Calculated properties

[PBEsol on HSE06 geometries] diamond cubic Si (space group Fd-3m), Au on Si's site next to N on Si's site, charge 0, spin 1, about C3v symmetry, nucleus: Si with 4 Si at 2.34 to 2.36 Å, 3.84 Å from the atom with the most spin, mean of 6 alike (remark: the ground state is unsure): Voronoi spin population of the atom = 0.045 electrons